Calculated properties

* RuAl (P4/mmm), -2.4% biaxial strain in the (001) plane: GGA-PBE average DOS within approximately ±0.4 eV of the Fermi level 0.705 states/eV per atom
* lithium-intercalated graphite (LiC6), Ni_Li defect, biaxial ε_∥ = -3% on (0001), doping level 1/6: GGA-PBE average DOS within approximately ±0.4 eV of the Fermi level 0.152 states/eV per atom